Formula & Symmetry & Functional & Hole mass (harmonic mean over directions) [m_e] \\
\hline
KYCdAs$_2$ & Cmc2$_1$ & PBEsol & 0.362 \\
ordered Na$_{0.5}$Li$_{0.5}$MgF$_3$ & Amm2 & r2SCAN & 2.283 \\